First-principles data

Task: estimate the DFT-PBEsol result for the molybdenum impurity atom on the (111) facet of copper (Cu) in Fm-3m, #225 (vicinal (332) face without reconstruction, 11.7 Å terraces separated by close-packed B ledges (triangular microfacets), one Mo solute per 7.6 Å of ledge, replacing an outermost-layer Cu atom at the foot of the ledge).
Answer: vertical distance above the unrelaxed step edge -2.01 angstrom, lateral position relative to the bulk-terminated step edge (lower-terrace side positive) 0.80 angstrom and d<sub>min</sub>(Mo-Cu) 2.51 angstrom